At the r²SCAN+D4 level, xenotime YPO₄ shows an enthalpy of formation of -3.35 eV per atom.
At the r2SCAN level, TlInBr₂ [Pmmn, orthorhombic] shows an electronic part of the relative permittivity at the r²SCAN level of 6.04.
At the HSE06 level, jadeite (NaAlSi₂O₆) shows a calculated electronic band gap of 7.43 eV.
According to r²SCAN+rVV10, K₂BeSe₂ [Ibam, orthorhombic] has a frequency of the lowest-lying optical mode of 72 cm-1, a wavenumber of the highest vibrational mode at the Brillouin zone center with TO–LO splitting of 485 cm-1 and a total width of the hyperbolic bands of 169 cm-1.